Simulation summary

Q: What does r2SCAN give for In$_{2}$Au$_{8}$Ag in Immm?
A: The elastic shear modulus is 16 GPa and the modulus of elasticity is 46 GPa.

Task: estimate the r2SCAN result for Rh$_{18}$Os$_{2}$Zr$_{2}$Mg$_{4}$Y$_{13}$Na in P4/mmm.
Answer: elastic shear modulus 48 GPa and modulus of elasticity 126 GPa